Calculated properties

Task: estimate the PBEsol result for Hg2TeS (P-4m2) (on the lattice of Cd2TeS).
Answer: mean distance to the nearest neighbour 2.615 Å and mean distance from the Hg site to its 4 nearest neighbours 2.663 Å

Task: estimate the LDA result for RhSb3 (Im-3) (+2.4% biaxial strain in the (001) plane, other dimensions held).
Answer: mean distance to the nearest neighbour 2.628 Å, shortest distance from Sb to its first shell of neighbours 2.613 Å and longest distance from Sb to its first shell of neighbours 3.022 Å

Task: estimate the r²SCAN result for Nb2CGe (R-3m) (on the lattice of Nb2CSi).
Answer: mean distance to the nearest neighbour 2.323 Å and mean distance from the Ge site to its 6 nearest neighbours 2.752 Å

Task: estimate the PBEsol result for a free-standing 2D crystal of PbGeAs₂.
Answer: mean distance to the nearest neighbour 2.514 Å, height between the outermost atoms 4.940 Å, lattice constant a 3.957 Å and mean distance from the Ge site to its 4 nearest neighbours 2.494 Å